Computed values

| compound | space group | method | electronic permittivity | ionic permittivity | refractive index | birefringence | reflectance below the gap | electronic polarisability [Å³ per formula unit] | observed |
|---|---|---|---|---|---|---|---|---|---|
| RuSeS | Pmn2$_1$ | r2SCAN | 16.0 | 3.94 | 4.00 | 0.335 | 0.360 | 10.1 | - |
| barentsite (Na$_7$Al(CO$_3$)$_2$(HCO$_3$)$_2$F$_4$) | - | r2SCAN | 2.16 | 3.17 | 1.47 | 0.142 | 0.036 | 21.5 | refractive index = 1.479 (barentsite, at 589 nm, middle principal value) |